Formula, Space group, Case, Method, Remark, Principal ¹⁷O hyperfine value (smallest in size) [MHz], Principal ¹⁷O hyperfine value (middle in size) [MHz], Principal ¹⁷O hyperfine value (largest in size) [MHz], Core-polarization part of the isotropic ¹⁷O hyperfine coupling [MHz]
HfZrO4, Pc, "Ta on Hf's site next to interstitial H, polar orthorhombic phase, Hf and Zr in alternate (001) planes, charge +1, spin 1/2, about C1 symmetry, nucleus: O with 1 Ta at 2.05 Å, 1 Zr at 2.15 Å, 1 Hf at 2.17 Å and 1 H at 2.18 Å, 2.05 Å from the atom with the most spin", HSE, this charge is never the stable one, -4.06, 7.51, 8.72, 1.10
monoclinic HfO2, -, "Nb_Hf–N_O pair, charge +1, spin 1/2, on the O site with 3 Hf at a mean 2.08 Å, about C1 symmetry, nucleus: O with 1 Nb at 1.92 Å and 2 Hf at 2.15 to 2.23 Å, 2.65 Å from the atom with the most spin", HSE, this charge is never the stable one, -3.54, -4.37, -38.8, 9.83
monoclinic ZrO2, -, "Nb_Zr–Ge_Zr pair, charge 0, spin 1/2, about C1 symmetry, nucleus: O with 1 Ge at 1.84 Å and 2 Zr at 2.07 to 2.17 Å, 1.84 Å from the atom with the most spin", HSE, this charge is never the stable one, -38.5, -38.6, -79.6, 10.6
β-Ga2O3, C2/m, "Rh_Ga, charge +2, spin 1, on the Ga site with 6 O at a mean 2.00 Å, about Cs symmetry, nucleus: O with 3 Ga at 1.92 to 2.10 Å and 1 Rh at 2.01 Å, 2.01 Å from the atom with the most spin, mean of 2 alike", HSE, -, 1.95, 4.15, -5.09, 0.69
sapphire (Al2O3), -, "Mo_Al, charge -1, spin 1, about C3 symmetry, nucleus: O with 4 Al at 1.85 to 1.98 Å, 3.8 Å from the atom with the most spin, mean of 3 alike", HSE, -, -0.73, -0.75, -1.41, 0.02
α-quartz SiO2, -, "Na_i–Mg_Si pair, charge 0, spin 1/2, about C1 symmetry, nucleus: O with 2 Si at 1.62 Å, 4.82 Å from the atom with the most spin", HSE, -, -5.80, -5.98, -12.8, 1.64
wurtzite ZnO, P63mc, "N_O–Ga_Zn pair, charge +1, spin 1/2, about Cs symmetry, nucleus: O with 1 Ga at 1.88 Å and 3 Zn at 2.02 to 2.04 Å, 3.03 Å from the atom with the most spin", HSE, -, 0.83, 0.89, -7.46, 2.12
hafnon (HfSiO4), -, "Va_Hf–P_Si pair, charge 0, spin 1/2, about C1 symmetry, nucleus: O with 1 Si at 1.70 Å and 1 Hf at 2.36 Å, with the most spin", HSE, this charge is never the stable one, 89.5, 92.8, -301, 110
MgO, Fm-3m, "Va_Mg–Na_Mg pair, charge -1, spin 1, about C2v symmetry, nucleus: O with 6 Mg at 2.09 to 2.16 Å, 2.78 Å from the atom with the most spin, mean of 2 alike", HSE, -, 1.28, 1.31, -16.4, 4.88